Calculated properties

PBEsol predicts that PtIr3 (space group I4/mmm, #139) has a DOS near E_F (about ±0.2 eV) of 1.174 states/eV per atom. r2SCAN gives Co4Zn3Sn (space group I4/mmm) a DOS near E_F (about ±0.2 eV) of 0.499 states/eV per atom. HSEsol predicts that aluminium (space group Im-3m, #229) (at 2.5 GPa) has a DOS near E_F (about ±0.2 eV) of 0.349 states/eV per atom and an average Fermi velocity of 18.41 10⁵ m/s. PBEsol+SOC gives Pd8Fe (space group I4/mmm, #139) a DOS near E_F (about ±0.2 eV) of 1.064 states/eV per atom, a maximum site-projected spin moment of 3.282 μ_B and a largest absolute orbital contribution to an atom's magnetic moment of 0.056 μ_B. MS0 gives Al2CrNb3B2 (space group P3m1, #156) (on the lattice of Nb3CrAl2C2) a DOS near E_F (about ±0.2 eV) of 0.448 states/eV per atom. r²SCAN+SOC predicts that GaMn2Nb (space group Fm-3m, #225) has a DOS near E_F (about ±0.2 eV) of 0.574 states/eV per atom, a maximum site-projected spin moment of 3.425 μ_B and a largest absolute orbital contribution to an atom's magnetic moment of 0.014 μ_B. v2-sregTM predicts that In5Ru4Fe (space group P4/mmm, #123) has a DOS near E_F (about ±0.2 eV) of 0.902 states/eV per atom, a spin polarisation in the vicinity of the Fermi level of -18.62 % and a maximum site-projected spin moment of 2.185 μ_B. r²SCAN-L gives Ag2NiAl3 (space group P3m1) (remark: doubtful) a DOS near E_F (about ±0.2 eV) of 0.362 states/eV per atom.